crystal; case; functional; remark; vertical emission energy for radiative capture of an electron by the defect in charge state 0 [eV]; vertical optical ionization energy, electron to the conduction band, initial charge state -1 [eV]
m-hafnium oxide; Na_Hf center, spin-polarized, total moment 1 μB at charge state 0 and 0 μB at charge state -1, not the lowest-energy structure but a metastable one at charge state -1; HISS; such values missed their lab check; 2.61; 6.17